Compound & Symmetry & System & Functional & Surface energy σ [J m⁻²] \\
\hline
ordered Ni$_2$Ge$_{0.5}$Si$_{0.5}$ & Pmn2$_1$ & (100) facet, 7.5 Å slab & PET-MAD-S 1.6 (machine-learned potential) & 1.88 \\
InAl2N3 & P3m1 & (11-20) surface, 9.8 Å film & PBE & 1.46 \\